Computed values

When substitutional Mn on the Si site in 4H-carborundum (4H polytype, charge -2, spin 5/2, on the hexagonal site of Si, about C3v symmetry, nucleus: Mn with 4 C at 2.06 to 2.07 Å, part of the defect and with the most spin) is calculated with r2SCAN on HSE06 geometries (remark: not checked against measurements), the quadrupole coupling eQVzz/h of ⁵⁵Mn is 2.96 MHz.